We ran r²SCAN+rVV10 on rescaled rev-vdW-DF2 geometries on Mg in place of one Ru atom 0.8 Å below the stepped Ru(10-15) surface (remark: the same calculation in rev-vdW-DF2 missed its lab check on pure metals) and found that its substitution energy E_sub (Mg on the Ru site, elemental solid reference states) is -0.90 eV and its seg. energy (ref. like site at depth 3.9 Å, negative favors this site) is -1.38 eV.

We ran BEEF-vdW on rescaled rev-vdW-DF2 geometries on P substituting for one Si atom at a depth of 0.4 Å in Sc-terminated ScSi(010) (axes c < a < b) (remark: the same calculation in rev-vdW-DF2 missed its lab check on pure metals) and found that its substitution energy of P for Si (P referenced to gas-phase PH3 minus 3/2 H2, Si to solid Si) is -0.68 eV.

When Zn substituting for one Ti atom 4.6 Å beneath the Si/Ti-terminated (131) surface of C54 TiSi2 (axes chosen so that a < b < c) is calculated with r²SCAN+rVV10 on rescaled rev-vdW-DF2 geometries (remark: the same calculation in rev-vdW-DF2 missed its lab check on pure metals), the substitution energy E_sub (Zn on the Ti site, elemental solid reference states) is 3.31 eV.

We ran RPBE on r²SCAN geometries on Hf_Ni in a-Ni50Ta50 (average over sites) (remark: not checked against measurements; a learned potential made the glass; only 2 sites gave a value) and found that its substitutional energy with respect to bulk hafnium and bulk nickel is 1.07 eV.

We ran BEEF-vdW on rescaled rev-vdW-DF2 geometries on Sc-substituted hexagonal MoSi2(10-11) (one Mo site, 1.7 Å below the Si-terminated surface) (remark: the same calculation in rev-vdW-DF2 missed its lab check on pure metals) and found that its substitution energy E_sub (Sc on the Mo site, elemental solid reference states) is -0.28 eV and its seg. energy (ref. like site at depth 4.6 Å, negative favors this site) is -0.85 eV.

We ran BEEF-vdW on rescaled rev-vdW-DF2 geometries on Nb in place of one Pt atom 1.0 Å below the Si-terminated PtSi(011) surface (axes b < a < c) (remark: the same calculation in rev-vdW-DF2 missed its lab check on pure metals) and found that its substitution energy E_sub (Nb on the Pt site, elemental solid reference states) is 1.17 eV and its seg. energy (ref. like site at depth 4.0 Å, negative favors this site) is 0.42 eV.

When Re_Ta in a-Ta40W35Si25 (average over sites) is calculated with RPBE on r²SCAN geometries (remark: not checked against measurements; a learned potential made the glass; only 2 sites gave a value), the substitutional energy with respect to bulk rhenium and bulk tantalum is 0.35 eV.

When substitutional H at the Si site 3.8 Å below the Co/Si-terminated CoSi2(110) surface is calculated with RPBE on rescaled rev-vdW-DF2 geometries (remark: the same calculation in rev-vdW-DF2 missed its lab check on pure metals), the substitution energy E_sub, H on Si site, μ_H = ½ μ(H2, gas), μ_Si = μ(bulk Si) is 1.99 eV.

We ran RPBE on r²SCAN geometries on Pt on Ta's site in amorphous Ir45Ta55 (mean over sites) (remark: not checked against measurements; a learned potential made the glass; only 2 sites gave a value) and found that its substitutional energy with respect to bulk platinum and bulk tantalum is -0.44 eV.

We ran BEEF-vdW on rescaled rev-vdW-DF2 geometries on substitutional Rh at the Ru site 2.1 Å below the Al/Ru-terminated RuAl(110) surface (remark: the same calculation in rev-vdW-DF2 missed its lab check on pure metals) and found that its substitution energy E_sub (Rh on the Ru site, elemental solid reference states) is -0.93 eV and its seg. energy (ref. like site at depth 4.2 Å, negative favors this site) is 0.02 eV.

When V substituting for Mo in amorphous Mo2C (average over sites) is calculated with r2SCAN meta-GGA (remark: not checked against measurements; a learned potential made the glass), the substitutional energy with respect to bulk vanadium and bulk molybdenum is -0.74 eV.

We ran rev-vdW-DF2 on one Pd atom filling a single Si vacancy in the top atomic layer of the Si-terminated (10-12) facet of TaSi2 (remark: this method missed its lab check on pure metals) and found that its substitution energy E_sub (Pd on the Si site, elemental solid reference states) is 1.00 eV and its seg. energy (ref. like site at depth 4.2 Å, negative favors this site) is -0.18 eV.

When substitutional Zn at the Ti site 3.8 Å below the Si/Ti-terminated Ti5Si3(0001) surface is calculated with r²SCAN+rVV10 on rescaled rev-vdW-DF2 geometries (remark: the same calculation in rev-vdW-DF2 missed its lab check on pure metals; the slab may have a lower magnetic state), the substitution energy E_sub (Zn on the Ti site, elemental solid reference states) is 1.66 eV.